[r2SCAN+rVV10//rev-vdW-DF2] an adlayer of BH on Ir(100), 1.19 nm² cell: average formation energy per adsorbate with respect to BH3 and H2 gases, 14.3 adsorbates/nm² = -2.40 eV, average formation energy per adsorbate with respect to BH3 and H2 gases, 15.9 adsorbates/nm² = -2.29 eV, average formation energy per adsorbate with respect to BH3 and H2 gases, 21.0 adsorbates/nm² = -1.89 eV
[RPBE//rev-vdW-DF2] atomic oxygen adlayer on the θ-CuAl2(101) surface with Al/Cu termination, surface cell area 1.41 nm² (remark: not checked against measurements; the surface itself rearranges; lies above a mixture of thinner and denser layers in rev-vdW-DF2): adlayer formation energy per adsorbate at 6.4/nm², with gas-phase O2 as the reference state = -3.51 eV, adlayer formation energy per adsorbate at 8.5/nm², with gas-phase O2 as the reference state = -3.67 eV, adlayer formation energy per adsorbate at 10.7/nm², with gas-phase O2 as the reference state = -3.72 eV
[optB88-vdW//rev-vdW-DF2] adlayer of CN on Al-terminated D023-ZrAl3(110), surface cell area 1.47 nm² (remark: not checked against measurements): ΔEf per adsorbate at θ = 0.7 nm⁻² (ref. CH4(g), NH3(g), H2(g)) = 1.79 eV, ΔEf per adsorbate at θ = 2.7 nm⁻² (ref. CH4(g), NH3(g), H2(g)) = 1.81 eV
[r2SCAN+rVV10//rev-vdW-DF2] an adlayer of acac on Rh(100), 1.82 nm² cell, acac: acetylacetonate (remark: not checked against measurements): ΔEf per adsorbate at θ = 0.6 nm⁻² (ref. CH4(g), H2O(g), H2(g)) = 4.00 eV, ΔEf per adsorbate at θ = 1.1 nm⁻² (ref. CH4(g), H2O(g), H2(g)) = 3.91 eV, ΔEf per adsorbate at θ = 1.7 nm⁻² (ref. CH4(g), H2O(g), H2(g)) = 3.91 eV, ΔEf per adsorbate at θ = 2.2 nm⁻² (ref. CH4(g), H2O(g), H2(g)) = 3.96 eV, ΔEf per adsorbate at θ = 2.8 nm⁻² (ref. CH4(g), H2O(g), H2(g)) = 4.32 eV, ΔEf per adsorbate at θ = 3.3 nm⁻² (ref. CH4(g), H2O(g), H2(g)) = 4.57 eV